## K$_2$FeRuO$_6$ in R3m
PET-OMat-S (machine-learned potential) results
bulk modulus: 57 GPa

## silver tetrachloroaurate, neutral Cl vacancy (2-fold site) in a sheet, 36-atom supercell, referenced to the pure elements
r²SCAN+D3(BJ)-ATM results
remark: doubtful: it includes the strain energy of another functional's geometry
defect formation energy: 1.72 eV

## SnPbGe$_{10}$S$_2$Se$_{10}$ in Cm
SCAN+rVV10 results
energy of formation: -0.24 eV/atom

## CoNi$_6$Ge$_4$ in P3m1, neutral Ge vacancy (next to 8 Ni), 33-atom supercell, referenced to the pure elements
PBEsol results
defect formation energy: 2.88 eV

## Mn$_4$Ni$_5$PdCu$_2$ in I4mm
N12 results
density of states within about 0.4 eV of the Fermi level: 0.646 states/eV per atom
spin polarisation near the Fermi level: -19.74 %
largest spin moment on one atom: 3.516 μB

## Y$_4$CuIn(100) slab in P2$_1$/m, t$_{film}$ = 10.4 Å
HSE06 results
work function: 3.20 eV

## Ag$_2$Te$_2$Se(100) slab in C2/m, t$_{film}$ = 10.4 Å
PET-OMat-S (machine-learned potential) results
surface energy: 0.29 J/m2

## Au$_2$Cu$_3$(0001) slab in R$\bar{3}$m, t$_{film}$ = 7.1 Å
HSE06 results
calculated band gap: 0.00 eV

## HfScZnAl3 in R3m
MS0 results
remark: doubtful: it includes the strain energy of another functional's geometry
energy of mixing from Sc2ZnAl3 and Hf2ZnAl3 in the R-3m structure: 24.32 meV/atom

## TaNi6Cu5 in P2/m
r2SCAN results
shortest distance between two atoms: 2.454 Å

## YScAuAg(110) slab in F$\bar{4}$3m, t$_{film}$ = 4.9 Å
r2SCAN results
work function: 3.35 eV

## CsRbY$_2$Se$_4$(11$\bar{2}$0) slab in P$\bar{6}$m2, t$_{film}$ = 10.4 Å
PBEsol results
surface energy: 0.56 J/m2

## Au$_3$Ag$_3$Al$_2$ in P$\bar{6}$2m
EAM (force field) results
shear modulus (Hill average): 13.98 GPa
Young's modulus (Hill average): 40.04 GPa
elastic constant C11: 104.4 GPa
elastic constant C12: 96.27 GPa
elastic constant C13: 78.91 GPa
elastic constant C33: 178.1 GPa

## Ti$_3$Pt$_2$NiGe$_3$ in Imm2
rev-vdW-DF2 results
calculated widest gap near the Fermi level: 0.784 eV
calculated gap between filled and empty levels: 0.784 eV

## Sr2ZrO4 in Pbam, (010) surface, 10.2 Å film
PBEsol results
ionization energy: 4.49 eV

## W2Mo in I4/mmm, (110) surface, 11.1 Å film
HSE06 results
density of states within about 0.2 eV of the Fermi level: 0.562 states/eV per atom